| Compound | Symmetry | System | Method | Remark | Result |
|---|---|---|---|---|---|
| WSn3S4Se4 | R3m | neutral Sn vacancy, 48-atom cell, from the pure elements | r²SCAN+SOC | doubtful: it includes the strain energy of another functional's geometry | defect formation enthalpy ΔH_f 2.2 eV |
| Zr2Ta4C5Si | No. 6 | neutral C vacancy (site 4 of 5), 24-atom cell, from the pure elements | AM05 | doubtful: it includes the strain energy of another functional's geometry | defect formation enthalpy ΔH_f 1.7 eV |
| Mn3Fe2Co3 | No. 25 | - | GGA-PBEsol | doubtful | theoretical density 9.366 g/cm3; mean nearest-neighbour (NN) spacing 2.394 Å; lattice parameter along the a axis 2.431 Å; b-axis lattice constant 3.884 Å; lattice constant c 8.512 Å; mean nearest-neighbour (NN) distance of iron for a coordination number of 12 2.422 Å |
| Ti6SiC2N2 | No. 12 | - | PET-MAD-S 1.6 (machine-learned potential) | - | incompressibility 185 GPa |
| HfWSi | No. 62 | - | GAM | - | DOS near E_F (about ±0.4 eV) 0.402 states/eV per atom |
| Ag5Zn2Ga4 | No. 2 | - | HISS | - | DOS near E_F (about ±0.4 eV) 0.221 states/eV per atom |
| MnPt3Cu | Cmcm | - | PBEsol+DMFT | not the ground state | largest long-lived d-shell local moment in the paramagnetic state 3.864 μB; largest instantaneous d-shell moment m_inst 3.984 μB |
| trigonal lithium hexafluorozirconate(11-20) surface | - | 5.0 Å film | r²SCAN | - | electron affinity χ 2.0 eV |
| ringwoodite (magnesium orthosilicate) | - | Mn-on-Si substitution, 1 in 8 | r²SCAN | - | lattice parameter along the a axis 8.092 Å; average nearest-neighbor distance at the 4-coordinate dopant site 1.798 Å; atomic volume change ΔΩ/Ω_0 1.153 % |
| ordered CdS0.8Se0.2 | No. 82 | neutral Cd vacancy (next to 4 S), 30-atom cell | RS-DDH | - | calculated largest gap near E_F 1.582 eV; largest local magnetic moment (spin contribution) 0.164 μB |
| Sn3SbBi3 | No. 2 | neutral Sn vacancy (site 2 of 3), 28-atom cell | GGA-PBEsol | - | mean outward relaxation of the nearest neighbours around the defect -0.231 Å; largest displacement magnitude among host-lattice atoms 0.586 Å |
| Ti2W5 | No. 166 | Ta-on-W substitution (next to 6 Ti and 8 W), 20% Ta | PBEsol+DMFT | - | largest long-lived d-shell local moment in the paramagnetic state 0.115 μB; largest instantaneous d-shell moment m_inst 1.595 μB |
| bismuth diselenide (BiSe2) | No. 12 | 2D sheet, 3 layers | r²SCAN+D3(BJ) | - | calculated band gap E_g 1.1 eV |
| VCr | No. 74 | - | vdW-DF-cx | doubtful: it includes the strain energy of another functional's geometry | formation energy from the elements -0.1 eV per atom |
| Ta2RuNiSi2(11-20) surface | No. 160 | 4.1 Å film | HISS | - | calculated band gap E_g 0.4 eV |
| FeGeOS | No. 19 | - | GGA-PBEsol | - | formation energy from the elements -0.7 eV per atom |